DFT results

crystal  space group  method  result
Li3BiO(OH)4·2H2O  P-1  r2SCAN+rVV10  m*e (∥ layers) 3.0 mₑ; conduction-band density-of-states effective mass 3.7 mₑ; 300 K effective density of conduction-band states NC 1.8e+20 per cm³; energy separation to the next conduction band 0.51 eV; hole mass 5.4 mₑ; effective hole mass in the layer plane 3.8 mₑ
Ba3CaRu2O9  P63/mmc  DFT (r2SCAN)  mn* parallel to the (001) plane 2.4 mₑ
β1-NiZn  P4/mmm  DFT (r2SCAN)  Drude plasma frequency 6.34 eV; Fermi-surface rms average of vF 6.35 ×10⁵ m/s; ρ0 × λ 8.31 ×10⁻¹⁶ Ω m²; minimum plasma frequency 5.47 eV; maximum Drude plasma frequency 6.73 eV; resistivity × MFP along the best axis 7.07 ×10⁻¹⁶ Ω m²
PtMg2SrSi  I4mm  DFT (r2SCAN)  cell volume per atom 22.1 Å^3/atom